Simulation summary

Cr2AlB2 (Cmmm), -0.5% biaxial strain in the (100) plane
functional: GGA-PBEsol
first-shell Cr bond distance (max.): 2.158 Å
perpendicular strain ε_⊥ along the (100) normal: 0.230 %